## Ag3Cu4 intermetallic in I4/mmm, #139, (100)-oriented surface, 4.2 Å film
HSE results
calculated band gap: 0.0 eV

## TiZr2Ga2 intermetallic in P4/mbm, #127
HSE results
calculated band gap: 0.0 eV

## Cd3ZnHgSeTe4 in Pm
HSE results
calculated band gap: 1.1 eV

## Cs2IrFCl5 in I4mm, #107, (100)-oriented surface, 10.7 Å film
HSE03 results
calculated band gap: 0.8 eV